Formula & Symmetry & Theory & Remark & Result \\
\hline
BiCo$_{2}$Sc$_{5}$ & P4/mmm, #123 & r2SCAN meta-GGA & - & G-modulus 44 GPa; elastic modulus 110 GPa \\
CdF$_{2}$(111) (Fm$\bar{3}$m) on top of GaP(111)A (F$\bar{4}$3m), fit 3 & - & r2SCAN+rVV10 & - & W$_{sep}$ 1.57 J m⁻²; d$_{min}$ (film–substrate) 1.93 Å; interfacial dipole energy -0.570 eV \\
Gd$_{2}$Sn$_{2}$O$_{7}$(110) (Fd$\bar{3}$m)/ZrO$_{2}$(110) (Pca2$_{1}$) & - & r2SCAN+rVV10 with HSE06 band edges & 4f levels left out & VBM of Gd$_{2}$Sn$_{2}$O$_{7}$ relative to ZrO$_{2}$ -0.427 eV; CBM of Gd$_{2}$Sn$_{2}$O$_{7}$ relative to ZrO$_{2}$ -1.37 eV \\
In$_{x}$Ga$_{1-x}$As (x = 0.25)/Al$_{0.625}$Ga$_{0.375}$As$_{0.8125}$Sb$_{0.1875}$ heterostructure on In$_{0.25}$Ga$_{0.75}$As(001) & - & HSE06 + spin-orbit coupling & - & CBM of Al$_{0.625}$Ga$_{0.375}$As$_{0.8125}$Sb$_{0.1875}$ relative to In$_{0.25}$Ga$_{0.75}$As 0.729 eV; VBM of In$_{0.25}$Ga$_{0.75}$As relative to Al$_{0.625}$Ga$_{0.375}$As$_{0.8125}$Sb$_{0.1875}$ 0.118 eV; computed band gap of In$_{0.25}$Ga$_{0.75}$As 0.883 eV; computed band gap of Al$_{0.625}$Ga$_{0.375}$As$_{0.8125}$Sb$_{0.1875}$ 1.73 eV \\
Ge(111) (Fd$\bar{3}$m)/BaMg$_{2}$Sb$_{2}$(0001) (P$\bar{3}$m1) & - & r2SCAN+rVV10 with HSE06 band edges & - & VBM of Ge relative to BaMg$_{2}$Sb$_{2}$ 0.237 eV; CBM of Ge relative to BaMg$_{2}$Sb$_{2}$ -0.258 eV \\
In0.1875Ga0.8125As/In0.25Al0.4375Ga0.3125As0.875P0.125 on GaAs(001) & - & HSE06 + spin-orbit coupling & - & CBM of In$_{0.25}$Al$_{0.4375}$Ga$_{0.3125}$As$_{0.875}$P$_{0.125}$ relative to In$_{0.1875}$Ga$_{0.8125}$As 0.412 eV; VBM of In$_{0.1875}$Ga$_{0.8125}$As relative to In$_{0.25}$Al$_{0.4375}$Ga$_{0.3125}$As$_{0.875}$P$_{0.125}$ 0.281 eV; computed band gap of In$_{0.1875}$Ga$_{0.8125}$As 1.03 eV; computed band gap of In$_{0.25}$Al$_{0.4375}$Ga$_{0.3125}$As$_{0.875}$P$_{0.125}$ 1.73 eV \\
Mg$_{2}$SiO$_{4}$(100) (Pnma) on top of SnO$_{2}$(101) (P4$_{2}$/mnm) & - & r2SCAN+rVV10 & - & W$_{sep}$ 1.95 J m⁻²; d$_{min}$ (film–substrate) 1.97 Å; interfacial dipole energy -2.79 eV \\
F-43m CuBr(110) on Fd-3m Ge(110) & - & r2SCAN+rVV10 & - & W$_{sep}$ 0.996 J m⁻²; d$_{min}$ (film–substrate) 2.28 Å; interfacial dipole energy 0.00575 eV \\
RuW$_{6}$C$_{7}$ & P$\bar{6}$, #174 & r2SCAN meta-GGA & - & ΔH$_{f}$ -0.07 eV atom⁻¹ \\
P63mc AlN(11-20) on Pbca HfO2(011), fit 2 & - & r2SCAN+rVV10 with HSE06 band edges & - & VBM of AlN relative to HfO$_{2}$ 1.10 eV; CBM of AlN relative to HfO$_{2}$ 0.739 eV \\
Fm-3m HfO2(110) on C2/c Ta2O5(100) & - & r2SCAN+rVV10 & - & W$_{sep}$ 2.40 J m⁻²; d$_{min}$ (film–substrate) 1.97 Å; interfacial dipole energy -2.79 eV \\
Ga$_{3}$Ti$_{4}$Lu$_{2}$N$_{3}$(110) & Cmcm, #63 & DFT (PBEsol) & - & E$_{surf}$ 2.06 J m⁻² \\
Cd(0001) (P6$_{3}$/mmc) on top of Ta$_{3}$N$_{5}$(001) (Cmcm) & - & r2SCAN+rVV10 & - & d$_{min}$ (film–substrate) 2.39 Å; interfacial dipole energy 0.262 eV \\
film of ScSi on BAs(110) & - & r2SCAN meta-GGA & - & interface energy per unit area 0.310 J m⁻² \\
Bi$_{13}$Sc$_{26}$La & Amm2, #38 & r2SCAN+rVV10 & - & ΔH$_{f}$ -0.66 eV atom⁻¹ \\
Ca4Bi2O9 & P-3c1 & r2SCAN meta-GGA & - & G-modulus 50 GPa; elastic modulus 131 GPa \\
W(100) (Im$\bar{3}$m) on top of CuAlTe$_{2}$(001) (I$\bar{4}$2d) & - & r2SCAN+rVV10 & - & d$_{min}$ (film–substrate) 2.65 Å; interfacial dipole energy -0.812 eV \\
K$_{2}$Te(111) (Fm$\bar{3}$m) covered by Co$_{2}$Si(001) (Pnma) & - & r2SCAN+rVV10 with HSE06 band edges & this method failed a lab check: a barrier's change between two metals on one substrate & E$_{c}$ − E$_{F}$ at the interface 0.580 eV; E$_{F}$ − E$_{v}$ at the interface 2.20 eV \\
MgO(100) (Fm$\bar{3}$m)/SrS$_{2}$(112) (I4/mcm) & - & r2SCAN+rVV10 with HSE06 band edges & - & VBM of MgO relative to SrS$_{2}$ -2.41 eV; CBM of MgO relative to SrS$_{2}$ 1.91 eV \\
BaF$_{2}$(111) (Fm$\bar{3}$m)/K$_{2}$SO$_{4}$(100) (Pnma) & - & r2SCAN+rVV10 with HSE06 band edges & - & VBM of BaF$_{2}$ relative to K$_{2}$SO$_{4}$ -1.91 eV; CBM of BaF$_{2}$ relative to K$_{2}$SO$_{4}$ -0.656 eV \\
NiSb(10$\bar{1}$0) (P6$_{3}$/mmc) on top of HfN(100) (Fm$\bar{3}$m) & - & r2SCAN+rVV10 & - & W$_{sep}$ 1.60 J m⁻²; d$_{min}$ (film–substrate) 2.86 Å; contact potential difference Φ(NiSb) − Φ(HfN) 2.55 eV \\
Ba$_{3}$P$_{4}$(010) (Fdd2)/CuGaS$_{2}$(101) (I$\bar{4}$2d) & - & r2SCAN+rVV10 with HSE06 band edges & - & VBM of Ba$_{3}$P$_{4}$ relative to CuGaS$_{2}$ 0.483 eV; CBM of Ba$_{3}$P$_{4}$ relative to CuGaS$_{2}$ -0.630 eV \\
NaSi$_{2}$N$_{3}$ & P3$_{1}$, #144 & r2SCAN meta-GGA & - & computed electronic band gap 4.74 eV \\
MgAl$_{2}$O$_{4}$(110) (Fd$\bar{3}$m) covered by Al(110) (Fm$\bar{3}$m) & - & r2SCAN+rVV10 with HSE06 band edges & this method failed a lab check: a barrier's change between two metals on one substrate & E$_{c}$ − E$_{F}$ at the interface 2.90 eV; E$_{F}$ − E$_{v}$ at the interface 4.37 eV \\